Calculated properties

| formula | symmetry | theory | remark | result |
|---|---|---|---|---|
| BaVAsO6 | P312 | RPA@r2SCAN | - | formation enthalpy -2.29 eV per atom |
| Mg2Au2Ga | Fdd2 | r2SCAN+D4 | doubtful: it includes the strain energy of another functional's geometry | total-energy difference E − E_Immm 28.93 meV atom⁻¹ |